DFT results

Cu3VTeS3 (R3m), CB electrons
functional: r2SCAN + SOC
remark: The undoped crystal's own electrons and holes change the coefficient by 10 μV/K or more up to 10¹⁸ per cm³ at 600 K and up to 10¹⁹ at 900 K, and the second set's often at heavier doping and lower temperature too. Those values, of which some even have their sign reversed, hang on the gap, and on giving electrons and holes the same relaxation time. r2SCAN usually makes a gap too narrow. HSE06 gives these bands a gap of 1.56 eV
Seebeck coefficient at 600 K (doping 1e+18 per cm³): -764 μV/K
Seebeck coefficient at 600 K (doping 1e+19 per cm³): -581 μV/K
Seebeck coefficient at 600 K (doping 1e+20 per cm³): -384 μV/K
Seebeck coefficient at 600 K (doping 1e+21 per cm³): -195 μV/K

ordered BeTe0.5S0.5 (I-42d), T/K = 600
functional: DFT-r2SCAN
cubic forces at classical thermal displacements percent of harmonic: 23
four phonon percent of heat carrying phonons scattering: 8
tunnelling percent of conductivity: 1